When a substitutional nitrogen impurity at the oxygen site neighboring a substitutional nitrogen impurity at the oxygen site (N$_\text{O}$–N$_\text{O}$) in m-zirconium oxide (charge +3, spin 1/2, on the O site with 3 Zr at a mean 2.09 Å and the O site with 3 Zr at a mean 2.09 Å, about C1 symmetry, nucleus: Zr with 6 O at 2.04 to 2.26 Å and 1 N at 2.49 Å, 2.49 Å from the atom with the most spin) is calculated with r2SCAN on HSE06 geometries (remark: the isotropic part is numerically unsure by about 3 MHz; the isotropic part lacks core polarization; in a test radical the isotropic part was over 25% off the all-electron value), the ⁹¹Zr isotropic hyperfine coupling constant is -11.2 MHz.
We ran DD-PBE0 on HSE06 geometries on Si on Hf's site next to W on Hf's site in HfZrO4 (Pc) (polar orthorhombic phase, Hf and Zr in alternate (001) planes, charge -1, spin 3/2, about C1 symmetry, nucleus: Zr with 7 O at 2.05 to 2.28 Å, 3.42 Å from the atom with the most spin) (remark: hardly checked against measurements for such a metal; the isotropic part is numerically unsure by about 3 MHz; the isotropic part lacks core polarization) and found that its ⁹¹Zr isotropic hyperfine coupling constant is -4.45 MHz.
When a substitutional yttrium impurity at the zirconium site neighboring a substitutional phosphorus impurity at the silicon site (Y$_\text{Zr}$–P$_\text{Si}$) in zircon-type ZrSiO$_{4}$ (charge +1, spin 1/2, about Cs symmetry, nucleus: Zr with 8 O at 2.06 to 2.28 Å, 2.28 Å from the atom with the most spin) is calculated with DD-PBE0 on HSE06 geometries (remark: the isotropic part is numerically unsure by about 3 MHz; the isotropic part lacks core polarization), the ⁹¹Zr isotropic hyperfine coupling constant is 6.51 MHz.